Relaxed structures from a DFT study of these cases:
- an O vacancy with added 2 F near the interface of amorphous La2O3 on amorphous HfO2
- an O vacancy near the interface of amorphous La2O3 on amorphous HfO2

They can include metastable forms and reference structures, such as a clean host or a free molecule. Learned potentials proposed many of the starting structures, and made any amorphous part.

A periodic cell (F2Hf40La36O133, charge +2), relaxed in HSE06:
211
Lattice="11 0 0 0 11 0 0 0 24.8596" pbc="T T T"
La 1.966 9.272 0.068
O 4.403 6.181 0.292
Hf 9.606 7.164 0.274
O 8.233 2.187 0.367
La 1.113 4.795 0.439
O 0.523 7.505 0.729
La 7.553 10.554 0.905
La 4.468 2 1.01
O 0.804 10.967 0.954
La 7.609 4.37 1.381
O 8.874 8.561 1.444
O 5.933 8.601 1.532
O 0.171 3.052 1.597
O 9.509 5.668 1.657
O 2.83 8.617 2.029
O 5.921 0.614 2.292
O 3.905 3.591 2.52
La 3.973 5.858 2.778
O 1.435 5.626 2.92
O 6.347 5.688 2.937
La 0.759 0.718 3.095
La 0.688 7.853 3.115
La 4.568 9.708 3.221
La 7.696 7.66 3.321
O 9.459 0.226 3.423
O 8.134 3.479 3.488
La 10.56 4.166 3.586
O 3.153 0.531 3.857
La 7.524 1.245 4.018
O 9.745 7.651 4.416
O 6.727 9.46 4.439
O 0.907 9.804 4.417
O 0.908 2.614 4.6
La 3.449 2.721 4.677
O 4.116 5.029 5.004
O 3.942 8.256 5.039
La 6.574 4.569 5.09
O 5.786 2.371 5.491
O 7.254 6.681 5.581
La 9.761 9.96 5.575
O 9.758 4.17 6.042
O 8.463 0.833 6.142
La 2.626 10.379 6.055
La 2.78 6.454 6.528
La 5.944 8.395 6.466
La 9.419 6.541 6.643
O 0.637 7.332 6.695
O 2.7 1.772 6.776
O 8.548 4.202 6.875
La 0.421 2.353 7.02
O 5.091 10.487 7.128
O 0.49 10.701 7.067
O 8.509 8.762 7.348
La 6.656 1.128 7.423
O 1.595 4.338 7.783
O 3.048 8.567 7.8
O 4.312 5.541 8.047
La 3.677 3.301 8.357
La 0.731 8.773 8.506
F 6.308 3.185 8.683
O 9.28 6.512 9.033
O 5.873 8.068 9.084
La 4.319 9.905 9.31
O 0.441 2.062 9.365
O 7.407 0.361 9.557
O 4.313 1.248 9.639
La 8.105 8.581 9.587
La 7.886 4.817 9.732
La 0.675 4.887 9.976
La 4.1 6.591 10.026
O 1.787 7.017 10.048
O 2.086 10.19 10.005
La 9.632 0.775 10.309
O 10.214 9.527 10.254
O 2.826 3.891 10.469
O 9.544 3.741 10.654
La 2.081 1.28 10.832
La 6.05 1.694 11.214
O 6.11 4.003 11.392
O 7.691 6.221 11.648
O 3.936 8.554 11.571
La 1.367 8.77 11.761
O 8.316 1.415 12.173
O 0.06 1.153 12.291
O 7.785 9.724 12.338
O 3.845 1.64 12.417
O 4.509 5.898 12.381
O 10.796 7.106 12.399
O 0.992 4.653 12.476
La 3.211 3.899 12.833
La 9.941 3.176 12.911
Hf 6.439 5.299 12.922
La 8.698 7.818 13.103
O 2.076 10.71 13.223
Hf 4.245 7.729 13.351
O 6.064 0.91 13.64
F 7.46 3.464 13.569
O 2.244 7.481 13.598
Hf 8.09 0.141 13.664
O 6.249 7.315 13.713
Hf 0.738 6.184 13.863
Hf 3.881 0.393 14.05
O 9.9 9.89 14.194
Hf 0.468 0.489 14.25
O 4.412 9.455 14.434
O 5.305 4.35 14.496
O 9.605 1.481 14.604
O 1.254 2.315 14.598
O 10.585 4.583 14.742
O 7.869 5.86 14.768
O 2.402 5.029 14.897
O 4.16 2.047 15.101
Hf 6.247 2.482 15.079
O 10.282 7.25 15.051
O 4.463 7.048 15.484
O 7.634 9.013 15.465
O 7.481 0.832 15.722
Hf 6.578 7.173 15.782
O 2.643 10.889 15.877
Hf 1.12 3.724 16.002
O 8.038 3.379 16.115
Hf 4.118 4.926 16.128
Hf 9.347 5.443 16.139
Hf 9.685 8.934 16.106
O 10.965 0.026 16.275
O 5.077 0.048 16.431
Hf 3.92 9.114 16.416
Hf 9.278 1.458 16.747
O 5.454 3.007 16.918
O 2.908 3.453 16.888
O 0.372 5.666 16.885
O 8.596 7.185 17.021
Hf 6.796 10.298 17.04
Hf 3.737 1.547 17.206
O 10.677 2.925 17.18
O 5.915 5.582 17.221
O 2.211 8.385 17.201
O 5.724 8.488 17.215
O 8.791 10.441 17.45
O 3.324 6.042 17.634
Hf 1.428 10.346 17.595
O 10.825 8.926 17.773
Hf 7.099 3.715 17.923
O 1.833 1.394 18.054
O 8.763 4.907 18.069
O 7.862 1.853 18.237
O 3.478 10.349 18.236
Hf 1.401 6.6 18.308
O 1.4 4.513 19.01
Hf 4.798 6.255 18.985
O 6.217 10.334 18.98
O 10.074 1.069 19.066
O 4.591 1.701 19.151
Hf 0.55 2.64 19.186
Hf 8.862 6.527 19.225
O 8.45 8.507 19.226
Hf 9.819 10.023 19.337
O 6.813 6.516 19.647
O 0.892 10.357 19.586
O 10.836 6.948 19.659
O 4.422 4.556 19.849
O 7.013 3.449 19.911
Hf 4.441 10.805 19.95
O 2.697 6.644 20.074
O 4.752 7.956 20.075
Hf 6.654 8.636 20.143
O 9.927 3.284 20.34
Hf 8.412 1.87 20.359
Hf 5.224 2.851 20.81
Hf 2.406 4.685 20.831
O 8.468 10.777 20.789
O 1.683 2.622 20.871
O 3.117 9.661 21.13
O 10.323 9.133 21.24
O 9.039 5.871 21.284
O 5.71 9.969 21.394
O 0.618 5.203 21.514
Hf 1.196 9.966 21.491
O 6.679 1.681 21.643
O 4.096 1.067 21.653
Hf 3.583 7.673 21.833
O 7.533 7.969 21.794
Hf 10.806 7.027 21.928
O 3.691 3.505 22.052
Hf 10.102 4.037 22.305
O 6.08 4.25 22.314
O 9.058 2.199 22.432
O 1.516 8.14 22.42
Hf 7.323 5.957 22.479
Hf 8.54 9.594 22.54
O 2.974 5.867 22.559
O 1.084 0.428 22.748
O 5.354 6.708 22.683
Hf 2.421 2.052 22.858
Hf 4.984 10.743 23.108
O 9.654 8.081 23.316
O 0.6 3.114 23.417
O 8.361 4.41 23.425
Hf 7.246 2.583 23.466
Hf 4.454 4.8 23.608
O 4.091 8.857 23.633
O 10.582 5.758 23.66
O 6.683 9.465 23.82
O 9.089 10.712 24.01
O 3.377 0.629 24.136
O 6.061 0.996 24.198
O 3.025 3.465 24.426
O 7.401 6.65 24.43
La 10.445 1.451 24.645
Hf 5.659 7.764 24.622
O 5.823 3.643 24.762

A periodic cell (F2Hf40La36O133, charge +2), relaxed in HSE06:
211
Lattice="11 0 0 0 11 0 0 0 24.8596" pbc="T T T"
La 1.955 9.281 0.07
O 4.396 6.177 0.294
Hf 9.597 7.168 0.279
O 8.226 2.178 0.358
La 1.11 4.802 0.435
O 0.515 7.507 0.735
La 7.543 10.56 0.909
La 4.469 1.993 1.015
O 0.794 10.975 0.964
La 7.604 4.349 1.385
O 8.867 8.574 1.44
O 5.927 8.599 1.535
O 0.142 3.064 1.587
O 9.478 5.686 1.674
O 2.826 8.635 2.028
O 5.92 0.612 2.317
O 3.926 3.559 2.551
La 3.976 5.832 2.776
O 1.437 5.599 2.885
O 6.345 5.679 2.928
La 0.751 0.704 3.112
La 0.706 7.834 3.122
La 4.569 9.696 3.231
La 7.709 7.638 3.312
O 9.45 0.243 3.473
O 8.101 3.439 3.487
La 10.543 4.154 3.573
O 3.156 0.519 3.9
La 7.504 1.212 4.082
O 9.761 7.621 4.407
O 6.748 9.45 4.436
O 0.903 9.79 4.408
O 0.888 2.616 4.593
La 3.431 2.714 4.708
O 4.105 5.027 5.003
O 3.948 8.226 5.039
La 6.575 4.561 5.086
O 5.761 2.392 5.631
O 7.272 6.661 5.568
La 9.761 9.92 5.587
O 9.686 4.133 6.018
La 2.626 10.361 6.069
O 8.426 0.772 6.208
La 2.826 6.485 6.524
La 5.992 8.385 6.465
La 9.471 6.516 6.643
O 0.691 7.36 6.66
O 2.624 1.743 6.777
O 8.498 4.224 6.878
La 0.338 2.324 7.015
O 5.076 10.459 7.1
O 0.48 10.662 7.051
O 8.537 8.666 7.346
La 6.622 1.091 7.505
O 1.512 4.307 7.805
O 3.109 8.509 7.84
O 4.353 5.434 8.066
La 3.539 3.286 8.352
La 0.755 8.774 8.515
O 9.522 6.398 9.044
O 5.872 7.992 9.058
O 0.309 1.921 9.328
F 7.482 2.543 9.282
La 4.412 9.929 9.328
O 4.542 1.337 9.478
O 7.274 10.852 9.54
La 8.076 8.614 9.614
La 7.972 4.851 9.743
La 0.621 5.015 10.012
La 4.147 6.612 9.998
O 2.163 10.214 9.982
O 1.826 7.056 10.075
O 10.229 9.562 10.231
La 9.506 0.768 10.266
O 2.722 3.748 10.489
La 1.975 1.281 10.83
O 9.631 3.886 10.767
La 6.046 1.71 11.238
O 6.057 4.035 11.332
O 7.673 6.243 11.635
O 3.976 8.57 11.569
La 1.389 8.788 11.751
O 8.296 1.402 12.168
O 0.039 1.136 12.272
O 3.834 1.594 12.365
O 4.481 5.9 12.372
O 10.816 7.125 12.395
O 7.798 9.704 12.368
O 1.015 4.689 12.5
La 3.193 3.879 12.819
La 9.962 3.177 12.93
Hf 6.412 5.302 12.891
La 8.708 7.802 13.112
O 2.062 10.71 13.224
Hf 4.247 7.735 13.345
F 7.434 3.464 13.525
O 6.057 0.906 13.646
O 2.247 7.516 13.606
Hf 8.085 0.131 13.675
O 6.243 7.303 13.707
Hf 0.754 6.205 13.871
Hf 3.877 0.389 14.031
O 9.902 9.886 14.208
Hf 0.456 0.48 14.252
O 4.413 9.459 14.433
O 5.302 4.353 14.484
O 9.593 1.469 14.604
O 1.23 2.325 14.576
O 10.588 4.597 14.744
O 7.87 5.863 14.769
O 2.402 5.038 14.896
O 4.148 2.05 15.075
Hf 6.242 2.485 15.071
O 10.281 7.253 15.056
O 4.46 7.051 15.483
O 7.628 9.014 15.464
O 7.474 0.832 15.725
Hf 6.572 7.171 15.778
O 2.638 10.892 15.874
Hf 1.114 3.729 15.996
O 8.029 3.38 16.1
Hf 4.112 4.93 16.119
Hf 9.344 5.448 16.137
Hf 9.678 8.931 16.113
O 10.964 0.037 16.28
O 5.072 0.053 16.433
Hf 3.915 9.116 16.413
Hf 9.274 1.456 16.747
O 5.446 3.003 16.907
O 2.904 3.451 16.876
O 0.372 5.665 16.887
O 8.594 7.188 17.023
Hf 6.789 10.299 17.04
Hf 3.731 1.547 17.198
O 10.674 2.925 17.175
O 5.911 5.58 17.217
O 2.206 8.385 17.2
O 5.718 8.489 17.212
O 8.785 10.441 17.451
O 3.32 6.039 17.632
Hf 1.425 10.348 17.597
O 10.822 8.93 17.776
Hf 7.092 3.715 17.914
O 1.831 1.396 18.055
O 8.756 4.906 18.064
O 7.858 1.856 18.233
O 3.473 10.347 18.235
Hf 1.399 6.6 18.31
O 1.396 4.512 19.011
Hf 4.793 6.253 18.984
O 6.212 10.334 18.981
O 10.068 1.071 19.063
O 4.583 1.702 19.147
Hf 0.546 2.64 19.185
Hf 8.857 6.525 19.225
O 8.447 8.506 19.229
Hf 9.814 10.024 19.34
O 6.808 6.516 19.643
O 0.887 10.362 19.588
O 10.83 6.947 19.659
O 7.003 3.45 19.903
O 4.414 4.556 19.851
Hf 4.436 10.806 19.949
O 2.692 6.643 20.074
O 4.747 7.953 20.076
Hf 6.649 8.634 20.143
O 9.921 3.286 20.337
Hf 8.406 1.873 20.356
Hf 5.216 2.851 20.807
Hf 2.399 4.684 20.834
O 8.463 10.779 20.79
O 1.677 2.621 20.87
O 3.113 9.66 21.13
O 10.318 9.134 21.241
O 9.032 5.871 21.285
O 5.704 9.969 21.394
O 0.612 5.205 21.516
Hf 1.191 9.965 21.491
O 6.673 1.682 21.638
O 4.09 1.067 21.653
Hf 3.577 7.671 21.834
O 7.526 7.969 21.795
Hf 10.798 7.029 21.93
O 3.685 3.503 22.054
Hf 10.096 4.037 22.304
O 6.075 4.248 22.313
O 9.052 2.2 22.427
O 1.51 8.139 22.42
Hf 7.317 5.958 22.482
Hf 8.532 9.595 22.542
O 2.968 5.865 22.561
O 5.347 6.706 22.685
O 1.081 0.425 22.752
Hf 2.417 2.051 22.861
Hf 4.976 10.739 23.109
O 9.647 8.083 23.318
O 0.597 3.114 23.412
O 8.355 4.408 23.425
Hf 7.24 2.582 23.46
Hf 4.45 4.798 23.609
O 4.083 8.855 23.635
O 10.572 5.759 23.663
O 6.675 9.466 23.823
O 9.082 10.712 24.011
O 3.371 0.627 24.139
O 6.053 0.994 24.199
O 3.022 3.462 24.434
O 7.395 6.652 24.429
La 10.439 1.453 24.644
Hf 5.652 7.763 24.626
O 5.817 3.639 24.762

A periodic cell (F2Hf40La36O133, charge +1, net moment 1 μB), relaxed in HSE06:
211
Lattice="11 0 0 0 11 0 0 0 24.8596" pbc="T T T"
La 1.958 9.254 0.066
O 4.406 6.182 0.299
Hf 9.61 7.146 0.286
O 8.246 2.183 0.364
La 1.123 4.779 0.457
O 0.518 7.5 0.763
La 7.566 10.563 0.896
O 0.722 10.9 0.902
La 4.414 1.941 1.113
La 7.568 4.369 1.424
O 8.846 8.555 1.415
O 5.893 8.62 1.543
O 0.237 2.998 1.554
O 9.509 5.634 1.642
O 2.845 8.61 2.029
O 6.015 0.62 2.298
O 4.054 3.679 2.505
La 4.024 5.925 2.796
O 1.48 5.638 2.918
O 6.385 5.744 2.95
La 0.784 0.744 3.018
La 0.75 7.865 3.152
La 4.551 9.761 3.207
O 3.251 0.783 3.282
La 7.711 7.707 3.338
O 9.485 0.196 3.46
O 8.119 3.474 3.512
La 10.577 4.186 3.606
La 7.561 1.234 4.038
O 9.783 7.722 4.406
O 1.052 9.877 4.421
O 0.984 2.579 4.54
O 6.708 9.51 4.453
La 3.477 2.742 4.609
O 4.122 5.032 5.023
O 3.943 8.283 5.033
La 6.608 4.572 5.147
O 5.79 2.353 5.504
O 7.275 6.726 5.537
La 9.821 9.962 5.601
O 10.059 4.313 5.869
O 8.53 0.864 6.188
La 2.621 10.35 6.155
La 2.783 6.431 6.537
La 5.966 8.409 6.452
La 9.437 6.466 6.629
O 2.709 1.782 6.72
O 0.656 7.346 6.667
La 0.406 2.505 6.912
O 0.532 10.601 7.119
O 8.076 4.383 7.226
O 5.096 10.489 7.152
O 8.493 8.789 7.348
La 6.681 1.126 7.424
O 1.634 4.378 7.757
O 3.032 8.58 7.802
O 4.335 5.506 8.061
La 3.672 3.271 8.331
La 0.695 8.693 8.541
F 6.24 3.029 8.891
O 9.376 6.525 9.048
O 5.872 8.034 9.099
O 0.456 2.122 9.311
La 4.322 9.87 9.336
O 7.407 0.305 9.55
O 4.256 1.203 9.65
La 8.106 8.607 9.565
La 7.864 4.837 9.671
La 0.654 4.868 9.959
La 4.103 6.545 10.04
O 2.077 10.164 10.016
O 1.8 6.987 10.053
La 9.633 0.818 10.251
O 10.192 9.569 10.268
O 2.828 3.89 10.459
O 9.512 3.723 10.627
La 2.064 1.276 10.784
La 6.026 1.703 11.183
O 6.056 4.002 11.424
O 3.931 8.544 11.581
O 7.687 6.208 11.667
La 1.368 8.773 11.77
O 8.3 1.405 12.142
O 0.046 1.178 12.268
O 3.812 1.63 12.411
O 4.492 5.897 12.403
O 10.791 7.116 12.401
O 7.727 9.708 12.36
O 0.975 4.653 12.464
La 3.201 3.89 12.816
La 9.909 3.189 12.883
Hf 6.43 5.292 12.927
La 8.68 7.816 13.095
O 2.048 10.695 13.237
Hf 4.238 7.727 13.363
Hf 8.063 0.146 13.641
O 6.045 0.92 13.634
F 7.454 3.456 13.573
O 2.236 7.48 13.609
O 6.24 7.31 13.727
Hf 0.729 6.181 13.856
Hf 3.856 0.393 14.045
Hf 0.433 0.5 14.223
O 9.873 9.898 14.181
O 4.403 9.46 14.439
O 5.3 4.343 14.509
O 9.587 1.498 14.587
O 1.256 2.304 14.594
O 10.577 4.579 14.736
O 7.865 5.855 14.778
O 2.396 5.022 14.891
O 10.277 7.252 15.049
O 4.152 2.038 15.105
Hf 6.234 2.474 15.08
O 4.454 7.049 15.494
O 7.627 9.002 15.479
O 7.474 0.822 15.713
Hf 6.572 7.165 15.791
O 2.654 10.886 15.892
Hf 1.114 3.715 15.99
O 8.032 3.37 16.117
Hf 4.107 4.922 16.127
Hf 9.347 5.44 16.142
Hf 9.678 8.937 16.096
O 10.96 0.028 16.255
O 5.081 0.048 16.45
Hf 3.917 9.117 16.425
Hf 9.268 1.461 16.733
O 5.448 2.995 16.925
O 2.9 3.448 16.886
O 0.37 5.66 16.882
O 8.6 7.18 17.026
Hf 6.796 10.292 17.046
Hf 3.733 1.54 17.212
O 10.673 2.92 17.175
O 5.907 5.572 17.222
O 2.208 8.384 17.204
O 5.72 8.483 17.225
O 8.791 10.448 17.448
O 3.32 6.037 17.636
Hf 1.42 10.345 17.588
O 10.816 8.934 17.762
Hf 7.094 3.706 17.926
O 1.825 1.39 18.054
O 8.757 4.902 18.07
O 7.866 1.849 18.237
O 3.471 10.346 18.247
Hf 1.398 6.585 18.314
O 1.397 4.515 19.013
Hf 4.791 6.248 18.991
O 6.213 10.332 18.985
O 10.077 1.065 19.084
O 4.584 1.699 19.16
Hf 0.548 2.641 19.19
Hf 8.857 6.526 19.224
O 8.443 8.507 19.221
Hf 9.816 10.021 19.337
O 6.807 6.513 19.634
O 0.891 10.341 19.581
O 10.831 6.95 19.651
O 7.01 3.439 19.914
O 4.418 4.549 19.855
Hf 4.438 10.803 19.959
O 2.697 6.637 20.078
O 4.749 7.947 20.084
Hf 6.647 8.632 20.144
O 9.925 3.288 20.336
Hf 8.413 1.867 20.374
Hf 5.224 2.848 20.825
Hf 2.405 4.68 20.845
O 8.46 10.77 20.787
O 1.691 2.622 20.861
O 3.116 9.655 21.134
O 10.319 9.127 21.239
O 9.034 5.872 21.283
O 5.707 9.966 21.399
O 0.613 5.209 21.505
Hf 1.195 9.959 21.487
O 4.096 1.065 21.662
O 6.676 1.677 21.657
Hf 3.585 7.662 21.848
O 7.527 7.957 21.787
Hf 10.8 7.026 21.935
O 3.69 3.499 22.065
Hf 10.099 4.042 22.303
O 6.073 4.248 22.315
O 9.057 2.204 22.425
O 1.513 8.135 22.426
Hf 7.316 5.951 22.489
Hf 8.531 9.583 22.537
O 2.975 5.856 22.569
O 1.078 0.434 22.723
O 5.351 6.705 22.691
Hf 2.43 2.044 22.869
Hf 4.98 10.741 23.12
O 9.65 8.078 23.324
O 0.612 3.121 23.395
O 8.36 4.408 23.42
Hf 7.235 2.579 23.492
Hf 4.459 4.775 23.642
O 4.09 8.848 23.634
O 10.587 5.76 23.657
O 6.68 9.457 23.818
O 9.07 10.731 23.975
O 3.357 0.606 24.137
O 6.043 0.99 24.22
O 3.03 3.443 24.446
O 7.393 6.645 24.433
La 10.445 1.453 24.61
Hf 5.66 7.765 24.631
O 5.83 3.632 24.764

A periodic cell (F2Hf40La36O133, charge +1, net moment 1 μB), relaxed in HSE06:
211
Lattice="11 0 0 0 11 0 0 0 24.8596" pbc="T T T"
La 1.958 9.246 0.079
O 4.405 6.178 0.285
Hf 9.6 7.154 0.281
O 8.237 2.168 0.351
La 1.11 4.773 0.48
O 0.516 7.488 0.746
La 7.547 10.56 0.91
O 0.788 10.938 0.947
La 4.468 1.989 1.018
La 7.598 4.332 1.421
O 8.87 8.575 1.418
O 5.927 8.607 1.525
O 0.169 3.018 1.555
O 9.472 5.674 1.672
O 2.838 8.607 2.027
O 5.921 0.614 2.301
O 3.926 3.575 2.524
La 3.995 5.847 2.79
O 1.455 5.595 2.892
O 6.349 5.688 2.91
La 0.748 0.688 3.101
La 0.707 7.819 3.143
La 4.564 9.695 3.233
La 7.711 7.64 3.309
O 9.457 0.234 3.502
O 8.071 3.417 3.503
La 10.534 4.147 3.63
O 3.163 0.521 3.858
La 7.485 1.183 4.103
O 9.767 7.633 4.403
O 6.753 9.485 4.419
O 0.919 9.781 4.414
O 0.932 2.57 4.558
La 3.44 2.711 4.682
O 4.113 5.017 5.009
O 3.962 8.216 5.025
La 6.587 4.561 5.143
O 7.265 6.714 5.495
O 5.76 2.361 5.595
La 9.765 9.901 5.606
O 9.902 4.226 5.88
La 2.61 10.393 6.082
O 8.403 0.77 6.245
La 2.82 6.519 6.503
La 6.03 8.414 6.456
La 9.452 6.426 6.644
O 0.674 7.353 6.662
O 2.623 1.786 6.768
La 0.31 2.449 6.953
O 5.086 10.491 7.097
O 0.482 10.626 7.055
O 7.864 4.48 7.28
O 8.507 8.657 7.362
La 6.606 1.153 7.524
O 1.501 4.333 7.822
O 3.08 8.555 7.813
O 4.303 5.478 8.063
La 3.524 3.321 8.335
La 0.73 8.757 8.508
O 5.848 8.004 9.048
O 9.585 6.363 9.062
O 0.281 1.922 9.294
La 4.417 9.949 9.307
F 7.604 2.44 9.395
O 4.541 1.371 9.463
La 8.053 8.613 9.614
O 7.192 10.819 9.563
La 7.957 4.822 9.714
La 0.593 5.056 10.014
La 4.145 6.63 9.999
O 2.158 10.227 9.985
O 1.837 7.083 10.089
La 9.502 0.779 10.243
O 10.204 9.564 10.237
O 2.72 3.751 10.488
La 1.962 1.309 10.774
O 9.649 3.893 10.789
La 6.044 1.679 11.239
O 6.037 4.014 11.343
O 7.638 6.269 11.627
O 3.984 8.589 11.579
La 1.391 8.807 11.744
O 8.303 1.386 12.173
O 0.052 1.142 12.262
O 3.817 1.579 12.359
O 4.48 5.908 12.372
O 10.819 7.128 12.391
O 7.768 9.693 12.392
O 1.025 4.696 12.504
La 3.2 3.877 12.796
La 9.964 3.18 12.92
Hf 6.409 5.301 12.877
La 8.705 7.798 13.102
Hf 4.25 7.743 13.346
O 2.056 10.69 13.252
F 7.44 3.467 13.524
O 6.055 0.91 13.649
O 2.252 7.523 13.605
Hf 8.082 0.126 13.679
O 6.242 7.302 13.719
Hf 0.763 6.21 13.863
Hf 3.869 0.389 14.027
Hf 0.449 0.483 14.237
O 9.899 9.889 14.201
O 4.422 9.466 14.441
O 5.308 4.353 14.486
O 9.595 1.472 14.607
O 1.239 2.319 14.577
O 10.596 4.6 14.742
O 7.881 5.867 14.769
O 2.411 5.038 14.894
O 4.155 2.045 15.077
Hf 6.246 2.487 15.067
O 10.289 7.256 15.054
O 4.463 7.056 15.49
O 7.636 9.012 15.472
O 7.477 0.831 15.726
Hf 6.577 7.169 15.777
O 2.66 10.896 15.893
Hf 1.121 3.728 15.986
O 8.037 3.379 16.099
Hf 4.116 4.929 16.112
Hf 9.354 5.451 16.134
Hf 9.687 8.933 16.108
O 10.975 0.03 16.271
Hf 3.926 9.119 16.419
O 5.085 0.053 16.452
Hf 9.282 1.457 16.741
O 5.454 3.002 16.906
O 2.909 3.449 16.873
O 0.38 5.666 16.886
O 8.609 7.189 17.026
Hf 6.801 10.296 17.045
Hf 3.738 1.544 17.197
O 10.685 2.923 17.171
O 5.919 5.579 17.214
O 2.214 8.385 17.198
O 5.729 8.486 17.219
O 8.798 10.445 17.451
O 3.327 6.037 17.63
Hf 1.433 10.347 17.596
O 10.83 8.931 17.773
Hf 7.101 3.714 17.912
O 1.839 1.393 18.058
O 8.764 4.906 18.062
O 7.871 1.857 18.232
O 3.479 10.339 18.246
Hf 1.407 6.599 18.308
O 1.405 4.514 19.007
Hf 4.801 6.253 18.979
O 6.226 10.335 18.985
O 10.081 1.069 19.067
O 4.593 1.702 19.147
Hf 0.555 2.643 19.182
Hf 8.867 6.526 19.221
O 8.455 8.508 19.226
Hf 9.824 10.024 19.341
O 6.816 6.516 19.636
O 0.897 10.354 19.588
O 10.84 6.947 19.653
O 4.425 4.556 19.845
O 7.014 3.451 19.901
Hf 4.447 10.806 19.951
O 2.703 6.643 20.068
O 4.756 7.953 20.072
Hf 6.657 8.632 20.142
O 9.932 3.289 20.334
Hf 8.418 1.874 20.359
Hf 5.228 2.852 20.809
Hf 2.41 4.684 20.831
O 8.474 10.779 20.79
O 1.689 2.622 20.862
O 3.124 9.661 21.133
O 10.326 9.13 21.239
O 9.041 5.873 21.279
O 5.713 9.965 21.394
O 0.621 5.205 21.509
Hf 1.201 9.959 21.492
O 6.685 1.684 21.636
O 4.104 1.067 21.651
Hf 3.59 7.669 21.834
O 7.536 7.965 21.789
Hf 10.805 7.024 21.935
O 3.692 3.501 22.048
Hf 10.11 4.035 22.306
O 6.078 4.249 22.309
O 9.064 2.198 22.421
O 1.52 8.133 22.418
Hf 7.324 5.954 22.478
Hf 8.539 9.591 22.544
O 2.981 5.862 22.551
O 1.086 0.427 22.738
O 5.356 6.708 22.675
Hf 2.425 2.052 22.858
Hf 4.98 10.735 23.109
O 9.659 8.083 23.32
O 0.609 3.108 23.401
O 8.363 4.405 23.413
Hf 7.251 2.58 23.467
Hf 4.456 4.793 23.613
O 4.09 8.85 23.632
O 10.58 5.754 23.657
O 6.681 9.464 23.816
O 9.08 10.715 24.005
O 3.373 0.625 24.132
O 6.056 0.992 24.193
O 3.031 3.458 24.426
O 7.402 6.651 24.418
La 10.456 1.444 24.64
Hf 5.662 7.761 24.624
O 5.826 3.634 24.758
